DFT results

high-pressure hexagonal Li2CO3
functional: DFT-r2SCAN
density: 2.54 g cm⁻³
energy above the lowest-energy combination of other phases: 47 meV atom⁻¹
crystal binding energy relative to isolated atoms: 5.19 eV atom⁻¹
expt.: Li2CO3 (monoclinic, C2/c): density = 2.11 g/cm³ (298 K)

rhombohedral ZnAgLuTe3 [R3m, #160]
functional: r2SCAN+rVV10
density: 6.84 g cm⁻³
energy above the lowest-energy combination of other phases: 32 meV atom⁻¹
crystal binding energy relative to isolated atoms: 3.64 eV atom⁻¹

orthorhombic FeMn2AgSe4 [Pmn2_1, #31]
functional: DFT-r2SCAN
density: 5.00 g cm⁻³
energy above the lowest-energy combination of other phases: -2 meV atom⁻¹
crystal binding energy relative to isolated atoms: 3.64 eV atom⁻¹

monoclinic CoSr2O3Cl [P2_1/m, #11]
functional: r2SCAN+U
density: 4.80 g cm⁻³
energy above the lowest-energy combination of other phases: -35 meV atom⁻¹

BaAg2P4 [I4/mmm]
functional: DFT-r2SCAN
density: 5.06 g cm⁻³
energy above the lowest-energy combination of other phases: 142 meV atom⁻¹
crystal binding energy relative to isolated atoms: 3.40 eV atom⁻¹
D(E_F): 0.32 per eV per atom

CsRbIn2F6 [I-4]
functional: DFT-r2SCAN
density: 4.66 g cm⁻³
energy above the lowest-energy combination of other phases: 44 meV atom⁻¹
crystal binding energy relative to isolated atoms: 3.86 eV atom⁻¹

LiOsO2F2 [P2/c]
functional: DFT-r2SCAN
density: 6.73 g cm⁻³
energy above the lowest-energy combination of other phases: 85 meV atom⁻¹
crystal binding energy relative to isolated atoms: 4.78 eV atom⁻¹

orthorhombic BeCo2YB5 [Imm2, #44]
functional: DFT-PBE
density: 5.42 g cm⁻³
energy above the lowest-energy combination of other phases: 125 meV atom⁻¹
crystal binding energy relative to isolated atoms: 5.84 eV atom⁻¹
D(E_F): 0.52 per eV per atom

rhombohedral LiF [R3m, #160]
functional: DFT-r2SCAN
density: 2.70 g cm⁻³
energy above the lowest-energy combination of other phases: 26 meV atom⁻¹
crystal binding energy relative to isolated atoms: 4.37 eV atom⁻¹
expt.: LiF (Fm-3m): density = 2.632 g/cm³; LiF (NaCl structure, Fm-3m): cohesive energy = 4.39 eV per atom

monoclinic ReNiO4 [P2_1/c, #14]
functional: DFT-r2SCAN
density: 8.14 g cm⁻³
energy above the lowest-energy combination of other phases: 60 meV atom⁻¹
crystal binding energy relative to isolated atoms: 5.44 eV atom⁻¹
D(E_F): 0.30 per eV per atom

Tl3TaSe4 [I-43m]
functional: vdW-DF-cx
density: 7.69 g cm⁻³
energy above the lowest-energy combination of other phases: -20 meV atom⁻¹

monoclinic AgTlK2F6 [P2_1/c, #14]
functional: DFT-r2SCAN
density: 4.88 g cm⁻³
energy above the lowest-energy combination of other phases: 22 meV atom⁻¹
crystal binding energy relative to isolated atoms: 3.48 eV atom⁻¹

tetragonal Sn2Ag2Sr [I4/mmm, #139]
functional: DFT-PBE
density: 6.81 g cm⁻³
energy above the lowest-energy combination of other phases: -23 meV atom⁻¹
crystal binding energy relative to isolated atoms: 2.96 eV atom⁻¹
D(E_F): 0.34 per eV per atom

NaAlSi3O8 [P-4]
functional: DFT-r2SCAN
density: 2.41 g cm⁻³
energy above the lowest-energy combination of other phases: 33 meV atom⁻¹
crystal binding energy relative to isolated atoms: 6.17 eV atom⁻¹
expt.: NaAlSi3O8 (high-temperature albite, P-1): density = 2.62 g/cm³

rhombohedral TlNaCl2 [R-3m, #166]
functional: DFT-r2SCAN
density: 4.55 g cm⁻³
energy above the lowest-energy combination of other phases: 21 meV atom⁻¹
crystal binding energy relative to isolated atoms: 3.06 eV atom⁻¹

tetragonal AgLa2H2 [I4/mmm, #139]
functional: r2SCAN+D3
density: 6.46 g cm⁻³
energy above the lowest-energy combination of other phases: 33 meV atom⁻¹
D(E_F): 0.76 per eV per atom